rev-vdW-DF2 gives the Si-terminated PtSi(011) slab with one F atom substituted for Si in its uppermost atomic plane (c > a > b cell setting, F does not stay on the site when relaxed) (remark: metastable, as the impurity lies over 1 eV lower away from the site) a F height above the topmost atoms of the clean surface of 0.66 Å, an off-center displacement of F of 1.79 Å, a minimum F–Pt interatomic distance of 2.14 Å, a QTAIM charge of F of -0.63 e and a Δr$_{max}$ (host atoms) of 0.29 Å.
rev-vdW-DF2 predicts that the transition state for diffusion of F into the Cu(111) surface (2.0 F atoms/nm², between its most stable site up to 2.15 Å deep and that 2.15 to 4.3 Å deep) (remark: the saddle leads to a state with a displaced host atom) has a F height above the topmost atoms of the clean surface of -0.44 Å, a minimum F–Cu interatomic distance of 2.01 Å and a QTAIM charge of F of -0.73 e.
rev-vdW-DF2 predicts that F in place of one Ru atom 4.6 Å below the Ru(10-10) surface has a F height above the topmost atoms of the clean surface of -4.35 Å, an off-center displacement of F of 0.63 Å, a minimum F–Ru interatomic distance of 2.22 Å, a QTAIM charge of F of -0.69 e and a Δr$_{max}$ (host atoms) of 0.09 Å.
rev-vdW-DF2 gives F in place of one Si atom 5.4 Å below the Si-terminated C49-TiSi2(021) surface (axes a < c < b) (remark: the real surface would probably be partly covered by its own adatoms) a F height above the topmost atoms of the clean surface of -5.01 Å, an off-center displacement of F of 0.60 Å, a minimum F–Ti interatomic distance of 2.11 Å, a minimum F–Si interatomic distance of 2.48 Å, a QTAIM charge of F of -0.82 e and a Δr$_{max}$ (host atoms) of 0.30 Å.
rev-vdW-DF2 gives the F_Ti defect 0.2 Å beneath the Si/Ti-terminated (0001) surface of Ti$_5$Si$_3$ (F moves off-site on relaxation) a F height above the topmost atoms of the clean surface of 0.92 Å, an off-center displacement of F of 2.04 Å, a minimum F–Ti interatomic distance of 2.01 Å, a QTAIM charge of F of -0.74 e and a Δr$_{max}$ (host atoms) of 0.42 Å.
rev-vdW-DF2 gives the F adatom on the Si-terminated CoSi$_2$(111) surface (fluorine overlayer of 4.0 atoms/nm² (2 per cell), most loosely bound atom at its most stable binding site, others left adsorbed) a F height above the topmost atoms of the clean surface of 1.61 Å, a minimum F–Si interatomic distance of 1.63 Å, a distance from F to its nearest F neighbor in the adlayer of 3.78 Å and a QTAIM charge of F of -0.83 e.
rev-vdW-DF2 gives one F atom filling a single Ru vacancy 4.3 Å beneath the Al-terminated (100) facet of RuAl (F moves off-site on relaxation) a F height above the topmost atoms of the clean surface of -4.30 Å, an off-center displacement of F of 0.88 Å, a minimum F–Al interatomic distance of 2.00 Å, a QTAIM charge of F of -0.95 e and a Δr$_{max}$ (host atoms) of 0.08 Å.
rev-vdW-DF2 gives interstitial F in the subsurface of Al/Sc-terminated Al$_3$Sc(111) (1.1 fluorine atoms per nm², in the most stable of the sites lying up to 2.15 Å under the surface) a F height above the topmost atoms of the clean surface of -1.26 Å, a minimum F–Al interatomic distance of 1.94 Å, a minimum F–Sc interatomic distance of 2.28 Å and a QTAIM charge of F of -1.05 e.
rev-vdW-DF2 gives the F_Rh defect 2.3 Å beneath the Al/Rh-terminated (110) surface of RhAl (F moves off-site on relaxation) (remark: metastable, as the impurity lies over 1 eV lower away from the site) a F height above the topmost atoms of the clean surface of -1.86 Å, an off-center displacement of F of 0.82 Å, a minimum F–Al interatomic distance of 1.99 Å, a QTAIM charge of F of -0.97 e and a Δr$_{max}$ (host atoms) of 0.19 Å.
rev-vdW-DF2 predicts that the Si-terminated tetragonal WSi$_2$(112) surface with one Si atom at 2.5 Å depth replaced by F (remark: metastable, as the impurity lies over 1 eV lower away from the site) has a F height above the topmost atoms of the clean surface of -2.94 Å, an off-center displacement of F of 0.59 Å, a minimum F–W interatomic distance of 2.15 Å, a minimum F–Si interatomic distance of 2.45 Å, a QTAIM charge of F of -0.77 e and a Δr$_{max}$ (host atoms) of 0.42 Å.
rev-vdW-DF2 gives F in place of one Ti atom 3.1 Å below the Si/Ti-terminated TiSi(210) surface (axes b < c < a, F relaxes off the site) a F height above the topmost atoms of the clean surface of -2.08 Å, an off-center displacement of F of 1.47 Å, a minimum F–Ti interatomic distance of 2.04 Å, a minimum F–Si interatomic distance of 2.39 Å, a QTAIM charge of F of -0.81 e and a Δr$_{max}$ (host atoms) of 0.37 Å.
rev-vdW-DF2 gives atomic F on the Ir(111) surface (the most weakly bound atom of an adsorbed layer of 10.3 F atoms/nm² (6 per cell), with the others left on the surface, most stable site) a F height above the topmost atoms of the clean surface of 1.94 Å, a minimum F–Ir interatomic distance of 1.92 Å, a distance from F to its nearest F neighbor in the adlayer of 2.73 Å and a QTAIM charge of F of -0.44 e.